Simulation summary

| Formula | Symmetry | System | Functional | Remark | Result |
|---|---|---|---|---|---|
| amorphous In-Ga-Zn oxide (In:Ga:Zn = 1:1:4) | - | O atom (bonded to 1 In and 2 Ga; 3.22 Å from the defect) at interstitial H (charge -1; as a hydroxyl; nearest metals Ga at 2.4 Å, Ga at 2.6 Å, Ga at 2.6 Å, Zn at 2.7 Å and Zn at 2.8 Å) | DFT (r2SCAN) | not checked against measurements; a learned potential made the glass; it may ionize in a larger cell; metals trap two of the electrons, and in HSE06 such forms are almost never as stable as charge +1; includes a lasting rearrangement of the glass; without the cell's charged background, about 0.2 eV higher per unit of positive charge; with the core hole its sign may differ | O 1s binding energy shift without final-state effects, relative to the O average in the defect-free film -0.24 eV; O 1s binding energy shift in the initial-state approximation, relative to the same atom without the defect -0.23 eV |
| zinc-blende BN | - | Be_B-Be_B, charge -1, spin 1/2, about C2v symmetry, nucleus: N with 4 B at 1.56 to 1.58 Å, 5.11 Å from the atom with the most spin, mean of 2 alike | hybrid DFT (HSE06) | - | ¹⁴N isotropic hyperfine coupling constant 1.69 MHz; dipolar hyperfine coupling T of ¹⁴N (A∥ = A_iso + 2T) 1.14 MHz; e²Qq/h (¹⁴N) 0.06 MHz; N↑ − N↓ in the atom's Voronoi cell 0.017 electrons; local s-channel spin population (PAW-sphere projection) 0.001 electrons; PAW-sphere p spin population of the atom 0.014 electrons |
| α-quartz SiO2(10-10) with 7.6 vicinal silanols per nm² | - | ordered monolayer of the silanetriol C6H8O3Si (O-H* + R-Si(OH)3 → O-Si(OH)2R* + H2O, R = phenyl), Γ = 3.82 molecules nm⁻², 2/cell | optB88-vdW on rev-vdW-DF2 geometries | not checked against measurements; the silanes aren't cross-linked | reaction energy per molecule relative to the uncoated surface and gas-phase molecules (negative = favorable) -0.93 eV |
| IrO2 | P4_2/mnm | N_i defect, most stable, N replaces an O atom and kicks it out, 1 O around N, host O displaced off lattice sites, N chemical potential from N2 molecules in the gas phase | DFT (r2SCAN) | not checked against measurements | solution energy E_sol excluding zero-point energy 4.06 eV; ZPE-corrected solution energy 4.12 eV |
| InAs (space group F-43m) doped with 2.8×10²⁰ cm⁻³ Sn occupying 1.56% of the As sublattice | - | neutral dopants in a periodic supercell, lattice constants fixed at the undoped r2SCAN+rVV10 values, without SOC | TASK on r²SCAN geometries | not checked against measurements; its carriers are neither clearly free nor bound | v_VB/v_VB,0 after unfolding, at the one-hole-per-dopant energy 0.82; unfolded VB spectral weight retention at the one-hole-per-dopant level 56 %; share of the band on Sn in the valence band at the level that one hole per dopant would reach 15 %; original-atom share of the valence band before doping at the one-hole-per-dopant level 1.2 % |
| V substituting for Hf in amorphous Hf41Si11N48 | - | mean value over the sites sampled | DFT (r2SCAN) | not checked against measurements; a learned potential made the glass | formation energy of the substitutional atom, bulk V and Hf references 1.55 eV |
| the product complex of the gas-phase abstraction Al(CH3CH(CH3)O)(CH3)2 + O → Al(CH3C(CH3)O)(CH3)2 + OH | - | triplet | ωB97X-D3(BJ) | - | interatomic distance R(C-H) for the bond cleaved during the reaction 4.40 Å; C-H Mayer bond order (bond broken by the reaction) 0.00; O–H separation for the bond created by the reaction 0.96 Å; Mayer bond order (MBO) of the O–H bond created during the reaction 0.94 |
| tetragonal ZrO2:La,W (P42/nmc, 12.5% La and 6.25% W relative to all cations) | - | relaxed lattice parameters and positions (zero stress), one Zr26La4W2O64 SQS, no configurational averaging | hybrid DFT (HSE06) | not checked against measurements; the tetragonal cell is distorted, and is tetragonal only on average; the cell is held, and may deform if free | mean electronic dielectric constant 4.65 |
| gaseous Sc(CH3)CpCl | - | - | ωB97X-D3(BJ) | - | permanent dipole moment 3.03 D |
| protolytic elimination of HCl from Ta(NH2)2Cl3 + NH3 to form Ta(NH2)3Cl2 in the gas phase | - | - | transition-state theory with Eckart tunneling on PW6B95-D3(BJ)//ωB97X-D3(BJ) | the same calculation in ωB97M-V missed its lab check on rates | decadic logarithm of the reaction rate constant in cm³ per molecule per second at 100 °C in the high-pressure limit -19.9; decadic logarithm of the reaction rate constant in cm³ per molecule per second at 200 °C in the high-pressure limit -18.6; decadic logarithm of the reaction rate constant in cm³ per molecule per second at 300 °C in the high-pressure limit -17.7; decadic logarithm of the reaction rate constant in cm³ per molecule per second at 400 °C in the high-pressure limit -17.0 |
| single iron atom on the (0001) face of osmium | - | - | r²SCAN+rVV10 | this method missed its lab check on metal adatoms | adatom binding energy relative to the free atom (negative = bound) -4.672 eV |
| (2×1) Ge(100) with one hydrogen atom chemisorbed on each atom of the surface dimers | - | etch step (*Ge)GeCl3 → *GeCl + GeCl2(g) (GeCl2 leaving; once the site has reacted with 2 HCl), cell area 1.28 nm² | r²SCAN+rVV10 | this method missed its lab check on barriers | reaction barrier 0.83 eV; ΔE_overall (maximum of later-state minus earlier-state energy, incl. desorption) 1.16 eV |
| Ge–Si bond cleavage in Ge(SiH3)2(OH)-SiH3 (a cluster model of SiGe) by aqueous F⁻ in the presence of NH4⁺ | - | direct reaction with 1 M pre-associated etchant without forming an adduct, 3 extra explicit solvent waters | ωB97M-V/SMD//B3LYP-D4 | this method missed its lab check | Gibbs energy change ΔG for forming the prereaction complex from the separated reactants at 25 °C 25.5 kJ mol⁻¹; G(intermediate) − G(separated reactants) at 25 °C (bond broken, new group on the center) 132.0 kJ mol⁻¹; Gibbs free energy of the second transition state (H transfer) relative to the separated reactants at 25 °C 136.2 kJ mol⁻¹; product-complex free energy at 25 °C, referenced to the free reactants 21.6 kJ mol⁻¹ |
| bare GaN(10-10) | - | F atom (bonded to Mo; F-Mo 1.85 Å) of intact adsorbed MoF6, coverage 1.01 per nm² | PBEsol ΔSCF on r²SCAN+rVV10 geometries | its lab check passed, but had no case like this; less sure, as electrons probably drifted into a level that the hole pulls down | F 1s BE (vs. E_vac of the adsorbate-free surface, one-point calibration to experiment) 689.15 eV |
| first intermediate of Si–O bond scission in SiF3-OSi(OH)3 (SiO2 cluster model) by HF in water | - | 6 further explicit waters, etchant at 1 mol/L, associative path; at this point: adduct | ωB97M-V/SMD//B3LYP-D4 | - | Wiberg bond order (WBO) of the silicon–oxygen bond to the leaving group 0.69; IAO partial charge of the central Si 2.05 e; partial charge on the leaving oxygen from intrinsic atomic orbital analysis -1.03 e |
| (-111) facet of monoclinic HfO2 hydroxylated to 2.3 terminal and 2.3 bridging OH sites per nm² | - | band of the antisymmetric Hf-O stretch of O bonded to four Hf (one mode per cell) at the reacting site before the step O-H* + O-Hf(OH)3* → (O)2Hf(OH)2* + H2O (earlier: HfCl4 binds at O-H and loses Cl as HCl, then H2O replaces the grafted group's Cl with OH, releasing HCl (three times)), 1.3 nm² surface cell | DFT (PBEsol) | such values missed their lab check in r2SCAN+rVV10; less sure, as it couples to atoms that were held | band position (harmonic approximation) 516 cm⁻¹ |